Calculated properties

Formula, Symmetry, Theory, Spin-splitting energy ΔE (VB) [meV], Conduction-electron spin splitting [meV], Spin-splitting coefficient α for conduction electrons [eV Å]
RbBiIn2Br6, R3, r2SCAN+SOC, 48, 100, 0.40